[HSE06] Mg7CdGe4O16 (P2/m, No. 10), long dopant–dopant distance: shortest Cd–Cd distance = 5.886 angstrom